Formula; Symmetry; Functional; Shear modulus of elasticity [GPa]; Young's modulus (Y) [GPa]
GeSiS3; #14; r2SCAN meta-GGA; 7; 17
AcPt4In intermetallic; #216; r2SCAN meta-GGA; 36; 100
lanthanum hafnium nitride (LaHf3N4); #194; r2SCAN meta-GGA; 146; 358
CsYTe2; P63/mmc; r²SCAN+rVV10; 18; 45